First-principles data

Calculations on AgPd2Se3 (P-3m1) with HSE yield a theoretical least direct gap of 0.39 eV, a theoretical band gap with spin-orbit coupling of 0.17 eV and a theoretical least direct gap with spin-orbit coupling of 0.38 eV.
Calculations on CsAu(SeO4)2 (C2/m) with r²SCAN yield a theoretical least direct gap of 1.89 eV and a theoretical band gap with spin-orbit coupling of 1.94 eV.
With GW (G₀W₀@r2SCAN), we obtain for Sc4Ti3O12 (P1) a theoretical least direct gap of 4.91 eV, a quasiparticle weight at valence top of 0.75 and a quasiparticle weight at conduction bottom of 0.74.
Calculations on NaAu(CN3S2)2·3H2O (P-1) with HSE yield a theoretical least direct gap of 3.28 eV, a theoretical band gap with spin-orbit coupling of 2.78 eV and a theoretical least direct gap with spin-orbit coupling of 3.13 eV.
Calculations on Pr3MoO7 (P2_12_12_1) with HSE (remark: 4f levels left out) yield a theoretical least direct gap of 2.16 eV.
With HSE, we obtain for CaVO3 (C2/c) a theoretical least direct gap of 1.56 eV.
Calculations on C14H6CoKN2O8 (I4_1/a) with HSE yield a theoretical least direct gap of 4.57 eV and a theoretical band gap with spin-orbit coupling of 4.55 eV.
Calculations on BaPd4O8 (R-3m) with HSE yield a theoretical least direct gap of 1.38 eV.
Calculations on FrMgBr3 (P6_3/mmc) with HSE yield a theoretical least direct gap of 5.30 eV, a theoretical band gap with spin-orbit coupling of 5.22 eV and a theoretical least direct gap with spin-orbit coupling of 5.22 eV.
Calculations on lutetium tribromide (LuBr3) (R-3) with HSE yield a theoretical least direct gap of 5.47 eV, a theoretical band gap with spin-orbit coupling of 5.05 eV and a theoretical least direct gap with spin-orbit coupling of 5.39 eV.
Calculations on Rb3Ac2PuSe6 (C2/m) with HSE yield a theoretical least direct gap of 2.94 eV.
With r2SCAN+U, we obtain for Li2CuW2O8 (P-1) a theoretical least direct gap of 2.38 eV and a theoretical band gap with spin-orbit coupling of 2.28 eV.
Calculations on La2PH3 (P-3m1) with HSE yield a theoretical least direct gap of 1.98 eV and a theoretical band gap with spin-orbit coupling of 1.51 eV.
With HSE, we obtain for LaCuTeS (R-3m) a theoretical least direct gap of 1.74 eV, a theoretical band gap with spin-orbit coupling of 1.54 eV and a theoretical least direct gap with spin-orbit coupling of 1.54 eV.
Calculations on Tl3PaPu3Se8 (R-3m) with HSE yield a theoretical least direct gap of 2.01 eV.
With HSE, we obtain for Ag3Cl3F2 (Cm) a theoretical least direct gap of 0.41 eV, a theoretical band gap with spin-orbit coupling of 0.22 eV and a theoretical least direct gap with spin-orbit coupling of 0.39 eV.